Simulation summary

| Compound | Space group | System | Theory | Remark | Result | measured |
|---|---|---|---|---|---|---|
| SnGe2SiO8 | P2/m, #10 | -0.5% biaxial strain parallel to (001) | DFT-PBEsol | - | min. optical phonon freq. at Γ (imag. as negative) 142.4 1/cm; mean high-frequency relative permittivity 4.235; direction-averaged n(0) 2.058 | - |
| NbTaC2 | R-3m, #166 | - | vdW-DF-cx | - | min. optical phonon freq. at Γ (imag. as negative) 104.8 1/cm | - |
| ZrGe4SiN8 | R3m, #160 | - | PET-OMAD-S (machine-learned potential) | - | min. optical phonon freq. at Γ (imag. as negative) 145.8 1/cm | - |
| Sc3La | Fm-3m, #225 | - | PET-MAD-S 1.6 (machine-learned potential) | - | min. optical phonon freq. at Γ (imag. as negative) 72.33 1/cm | - |
| CaMgFeH6 | F-43m, #216 | +1.5% biaxial strain parallel to (110) | DFT-r2SCAN | - | min. optical phonon freq. at Γ (imag. as negative) 139.2 1/cm | - |
| Ga2AlAs3 | Imm2, #44 | +2% (001) biaxial strain, out-of-plane dimension fixed | GFN1-xTB (tight binding) | - | min. optical phonon freq. at Γ (imag. as negative) 64.32 1/cm | - |
| Fe7Co | P2/m, #10 | - | MEAM (force field) | - | min. optical phonon freq. at Γ (imag. as negative) 82.07 1/cm | - |
| TiTaN2 | R-3m, #166 | - | MACE-MPA-0 (machine-learned potential) | - | min. optical phonon freq. at Γ (imag. as negative) 84.07 1/cm | - |
| Cd2SSe | P4/mmm | - | DFT (LDA) | - | min. optical phonon freq. at Γ (imag. as negative) 42.29 1/cm | - |
| SnGeSi4N8 | Pm, #6 | - | GFN1-xTB (tight binding) | - | min. optical phonon freq. at Γ (imag. as negative) 90.66 1/cm | - |
| B2 NiMn | Pm-3m, #221 | -2% biaxial strain parallel to (001) | DFT-PBE | - | min. optical phonon freq. at Γ (imag. as negative) 235.3 1/cm | - |
| LaMg2Al3 | P6/mmm, #191 | - | DFT-PBEsol | - | min. optical phonon freq. at Γ (imag. as negative) 56.63 1/cm | - |
| TiOSe | F-43m | on the lattice of ZrOSe | MACE-MPA-0 (machine-learned potential) | - | min. optical phonon freq. at Γ (imag. as negative) -130.9 1/cm | - |
| BaSrZr2O6 | Fm-3m, #225 | - | DFT (LDA) | - | min. optical phonon freq. at Γ (imag. as negative) -157.8 1/cm | - |
| Ba3NAs | Pm-3m, #221 | uniaxially strained by +1% along [111], zero transverse strain | DFT-r2SCAN | doubtful: two programs disagree under PBEsol | min. optical phonon freq. at Γ (imag. as negative) -188.1 1/cm | - |
| rock-salt HfC | - | -3% biaxial strain parallel to (110) | MACE-MPA-0 (machine-learned potential) | - | min. optical phonon freq. at Γ (imag. as negative) 403.7 1/cm | - |
| CuAu-ordered Ga2PAs | - | -1% biaxial strain parallel to (001) | DFT-PBEsol | - | min. optical phonon freq. at Γ (imag. as negative) 82.44 1/cm | - |
| AgAu2In | F-43m | - | DFT-PBEsol | - | min. optical phonon freq. at Γ (imag. as negative) 92.02 1/cm | - |
| wurtzite BP | - | at a pressure of 7.5 GPa | PET-MAD-S 1.6 (machine-learned potential) | - | min. optical phonon freq. at Γ (imag. as negative) 227.2 1/cm | - |
| HfMoS3 | P21/m | - | MACE-MPA-0 (machine-learned potential) | - | min. optical phonon freq. at Γ (imag. as negative) 79.19 1/cm | - |
| Ni4SiHf3 | Pm | - | PET-OMat-S (machine-learned potential) | - | min. optical phonon freq. at Γ (imag. as negative) 60.13 1/cm | - |
| alpha-cristobalite SiO2 | P41212, #92 | - | DFT-PBE | - | min. optical phonon freq. at Γ (imag. as negative) 74.10 1/cm | - |
| In4SeS3 | P3m1, #156 | - | PET-OMat-S+D3(BJ) (machine-learned potential) | - | min. optical phonon freq. at Γ (imag. as negative) 20.00 1/cm | - |
| MoNbN2 | P4/mmm, #123 | - | MACE-MPA-0 (machine-learned potential) | - | min. optical phonon freq. at Γ (imag. as negative) -252.1 1/cm | - |
| rutile MgF2 | P42/mnm | -4.5% uniaxial strain along [100], other dimensions held | DFT-PBEsol | - | min. optical phonon freq. at Γ (imag. as negative) 73.21 1/cm; mean high-frequency relative permittivity 2.011 | unstrained MgF2 (rutile, P42/mnm): electronic permittivity 1.91 |
| NaCsSe | P4/nmm, #129 | - | WC | - | min. optical phonon freq. at Γ (imag. as negative) -79.96 1/cm | - |
| LaYTi2O6 | P4/mmm | - | MACE-MPA-0 (machine-learned potential) | - | min. optical phonon freq. at Γ (imag. as negative) -125.9 1/cm | - |
| chalcopyrite AgGaS2 | I-42d, #122 | +2% biaxial strain parallel to (001) | PET-OMat-S (machine-learned potential) | - | min. optical phonon freq. at Γ (imag. as negative) 37.72 1/cm | - |
| cubic TiC | - | +3% biaxial strain parallel to (111) | DFT-PBEsol | - | min. optical phonon freq. at Γ (imag. as negative) 465.2 1/cm | - |
| Ag2BaMgP2O8 | P-3m1 | - | DFT-PBEsol | - | min. optical phonon freq. at Γ (imag. as negative) -171.0 1/cm; mean high-frequency relative permittivity 3.621; direction-averaged n(0) 1.903; optical birefringence (extraordinary minus ordinary) -0.002 | - |
| LiBiBr4 | C2/m | - | PBE+D3(BJ) | - | min. optical phonon freq. at Γ (imag. as negative) 49.02 1/cm | - |
| Na3TaSe4 | I-43m, #217 | - | PET-OMat-S (machine-learned potential) | - | min. optical phonon freq. at Γ (imag. as negative) 46.11 1/cm | - |